Calculated properties

titanium platinum silicide TiPtSi (space group F-43m, #216) by PBEsol => K0 180 GPa
C15 V2Ta, uniaxially strained by -3% along [110], zero transverse strain by PBEsol => density of states within about 0.2 eV of the Fermi energy 1.352 states/eV per atom, energy relative to the unstrained structure 10.66 meV atom⁻¹, σ (uniaxial, tension positive) -8.580 GPa
yttrium cadmium bismuth oxide YCd2BiO6 (space group R3, #146) by SevenNet-0 (machine-learned potential) => E_form -1.66 eV per atom
gold tin bismuth antimonide Au3SnBiSb (space group Cmcm, #63) by HISS (remark: doubtful: the cell and its end members may not have kept one structure) => Au3SnSb2–Au3SnBi2 mixing energy (I4/mmm endmembers as reference) 2.247 meV atom⁻¹
Hf-Bi compound Hf3Bi2 (space group R-3m, #166) by PET-OMat-S (machine-learned potential) => lowest Γ-point phonon frequency excluding acoustic modes (imaginary reported as negative) 47.08 1/cm
V4C2AsP3 (space group Pm, #6) by rVV10 => mass per unit volume 5.275 g/cc, nearest-neighbor distance averaged over all atoms 2.231 angstrom, a 5.315 angstrom, unit-cell parameter b 3.075 angstrom, unit-cell parameter c 7.809 angstrom, β angle of the conventional unit cell 102.7 degrees
tin tantalum niobium oxide Sn2TaNbO7 (space group Cm, #8) by PET-MAD-S 1.6 (machine-learned potential) => V/N 14.1 Å^3/atom
Al4SbAsBi2 (space group I-4) by r²SCAN => electron band mass 0.07 m₀